Task: estimate the vdW-DF-C09 result for RhPt3 in Pmmm, orthorhombic.
Answer: formation energy -0.01 eV/atom

Task: estimate the DFT-HSE06 result for Sr2FeAgO6 in R-3, rhombohedral.
Answer: formation energy -1.42 eV/atom

Task: estimate the DFT-r2SCAN result for Al6PAs5 in P-4m2.
Answer: formation energy -0.65 eV/atom

Task: estimate the DFT-PBEsol result for MgLaCuP2 in P3m1, trigonal.
Answer: formation energy -0.92 eV/atom

Task: estimate the AM05 result for SrPdAl3 in I4mm, tetragonal.
Answer: formation energy -0.48 eV/atom

Q: What does DFT-HSE06 give for MgYGaSn in Pmmm, orthorhombic (remark: doubtful: it includes the strain energy of another functional's geometry)?
A: The formation energy is -0.54 eV/atom.

Q: What does DFT-r2SCAN give for Sr3MgAg2 in P4/mmm, tetragonal?
A: The formation energy is -0.16 eV/atom.

Q: What does r2SCAN+SOC give for CaY3Pt4Zn2 in C2 (remark: doubtful: it includes the strain energy of another functional's geometry)?
A: The formation energy is -1.07 eV/atom.